With SevenNet-l3i5 (machine-learned potential), we obtain for MgTaAu2 (P4/mmm) an elastic constant C44 of 26.85 GPa, a Poisson's ratio (Hill average) of 0.455, a longitudinal speed of sound in a polycrystal of 3.427 km/s, a transverse speed of sound in a polycrystal of 0.983 km/s and an elastic Debye temperature of 127.8 K.
With r2SCAN, we obtain for W8AlB3 (P422) a calculated band gap of 0.00 eV.